Calculations on CF$_{4}$ adsorbed on W(110)-(2×1)-O with 0.5 ML O in threefold hollows (intact molecule, surface coverage 0.88 nm^-2) with r²SCAN+rVV10 yield a shortest nonbonded distance from F of the adsorbed species to W of the substrate surface of 3.43 Å and a largest change in C–F bond distance upon adsorption of 0.006 Å.